crystal; method; remark; VBO (NdRhO3 relative to CuInS2) [eV]; CBO (NdRhO3 relative to CuInS2) [eV]
NdRhO3(100)/CuInS2(110) interface; r2SCAN+rVV10 with HSE06 band edges; 4f levels left out; -0.213; 0.861